Simulation summary

Cd<sub>15</sub>SnGe<sub>16</sub>N<sub>32</sub> (space group P1, triclinic) (temperature: 300, carriers: holes, doping: 19) was studied in AMSET in r2SCAN, where its μ<sub>p</sub> at 300 K from AMSET equals 4 cm² V⁻¹ s⁻¹, its Seebeck coefficient calculated with AMSET at 300 K and a hole concentration of 10¹⁹ cm⁻³ equals 471 μV/K and its AMSET-calculated p-type power factor maximized over carrier concentration at 300 K equals 13.5 μW/(cm K²).